Compound, Symmetry, Functional, Result
Zr5Bi3Se, P63/mcm, linear response in r2SCAN, electron-phonon coupling parameter λel-ph 0.57
CaMn2N2, P-3m1, DFT-r2SCAN, CBM effective mass 1.32 m_0
PbBa3Se4, Pm-3m, r2SCAN+rVV10, CBM effective mass 0.22 m_0
BiTeBr (bismuth tellurobromide), P3m1, HSE06 with spin-orbit coupling, Rashba parameter at the valence band maximum (HSE06) 2.38 eV Å; HSE06 overall share of conduction-band-edge spins along a single axis 50 %; Eg^dir − Eg (HSE06+SOC) 0.01 eV; overall single-axis fraction of the VBM spin texture (HSE06) 50 %; valley splitting at the valence band maximum (HSE06) 0.000 meV
ZnAu3Ba2, P-6m2, "phonons alone in PBEsol, at 300 K", electron MFP at room temperature 4.6 nm
PdK3F5, Pnma, DFT-HSE06, computed Eg^dir 3.72 eV
InAuMg, Pnma, "r2SCAN, for the best-conducting or the mean polarisation", energy of the first plasmon for the polarisation of highest conductivity or averaged over polarisations 11.34 eV
Tl3Ca7N2, Cmmm, DFT-r2SCAN, E_form -0.8 eV atom⁻¹